First-principles data

Crystal, Symmetry, Theory, Remark, Result, observed
Pt2Li2B, P4/mbm, r2SCAN meta-GGA, -, enthalpy of formation -0.64 eV per atom, -
Nb2AcKO7, Cmc21, r2SCAN meta-GGA, -, ρ 6.21 g/cm^3; energy relative to competing phases 30 meV atom⁻¹; cohesive energy (E_coh) 6.47 eV per atom, -
Cs2S2O3·H2O, C2/m, r2SCAN+rVV10, -, frequency of the lowest-lying optic mode at the zone centre 40 cm⁻¹; highest Γ-point phonon frequency including LO–TO splitting 3512 cm⁻¹, -
LaCsF4, P4/mmm, "PBEsol, harmonic", -, "lowest zone-centre optic phonon wavenumber calculated with PBEsol (negative when imaginary) 67 cm⁻¹; PBEsol maximum zone-center phonon frequency without the nonanalytic term 367 cm⁻¹; min ωph(q) over cell-doubling q (PBEsol, < 0 if imaginary) 37 cm⁻¹; most negative phonon frequency (PBEsol, 0 if no imaginary modes) 0 cm⁻¹; PBEsol highest phonon frequency ω_max 409 cm⁻¹; average phonon wavenumber in GGA-PBEsol 190 cm⁻¹", -
Hg3ZrNa2, P4/mmm, r2SCAN meta-GGA, -, net magnetic moment μ 0.00 μ_B/atom, -
ScHTe, P-6m2, "r2SCAN, fully quasi-harmonic", -, mean linear thermal expansion coefficient at 300 K within the full quasi-harmonic approximation (r2SCAN) 15.8 ppm/K, -
WC-type MoN, P-6m2, r2SCAN meta-GGA, -, ρ 9.02 g/cm^3; energy relative to competing phases 91 meV atom⁻¹; DOS(EF) 0.53 per eV per atom, MoN (hexagonal): density 9.2 g/cm³ (298 K)
Li2Dy3O(BO3)3, P1, r2SCAN meta-GGA, without LO-TO splitting, top zone-centre optical mode 1421 cm⁻¹, -